Formula & System & Method & Remark & Nuclear quadrupole coupling constant C_Q of ¹⁷O [MHz] & Electric field gradient asymmetry parameter \\
\hline
amorphous InGaZnO4 (cooled at 3 K/ps) & O atom (neighbours Ga at 1.87 Å (which has 5 O), In at 2.10 Å (5 O), In at 2.12 Å (4 O); 2.5 Å from the defect) at an O vacancy holding two H (charge 0; as two H on metals; the missing O was bonded to 3 In and 1 Zn; nearest metals Zn at 1.9 Å, In at 2.2 Å, In at 2.2 Å, In at 2.3 Å and Ga at 3.1 Å) & r2SCAN & such values missed their lab check; a learned potential made the glass & 4.93 & 0.34 \\